First-principles data

Compound  Symmetry  Method  Surface-to-bulk band gap ratio (semilocal DFT) [%]
Cd1 Cu4 S8 Si2 Zn1  P-42m, no. 111  derived from a search for surface states (r2SCAN)  100